Computed values

| Formula | Space group | System | Theory | Result |
|---|---|---|---|---|
| SiSn | P6₃mc, hexagonal | - | r2SCAN+D3(BJ) | theoretical smallest direct gap 0.469 eV |
| AuNa₃S₂ | R3̄c, rhombohedral | Zn_Au center, 1 in 4 | GGA-PBEsol | lattice constant a 7.647 Å; lattice constant c 16.67 Å; change in volume per atom 1.738 % |